DFT results

Crystal, Space group, Functional, Result
CsCe2CuTeSe3, Cmcm, r2SCAN+rVV10, absolute value of the spin moment μS at the Ce site (SOC included) 1.01 μ_B
B₂Fe₅Hf₂Mn, P4/mbm, r²SCAN, absolute value of the spin moment μS at the Hf site (SOC included) 0.31 μ_B; absolute value of the spin moment μS at the Mn site (SOC included) 3.27 μ_B; spin contribution to the total magnetic moment with SOC 10.19 μB per formula unit
Ni4Pt2Ga, P1, r²SCAN, absolute value of the spin moment μS at the Pt site (SOC included) 0.16 μ_B; spin contribution to the total magnetic moment with SOC 2.61 μB per formula unit
Ra2CeAmO6, Fm-3m, r²SCAN, absolute value of the spin moment μS at the Am site (SOC included) 4.33 μ_B